First-principles data

* Cs2PdSb2 (Cmcm), at 300 K: r2SCAN+rVV10 single-grain lattice thermal conductivity κ_l (a axis, 100 nm grain) 0.29 W/(m K), intragranular κ_lat along the b axis (grain size 100 nm) 0.22 W/(m K), c-axis κ_ph within one 100 nm crystallite 0.48 W/(m K)
* ullmannite-type PdSbTe: r²SCAN maximum phonon energy 21 meV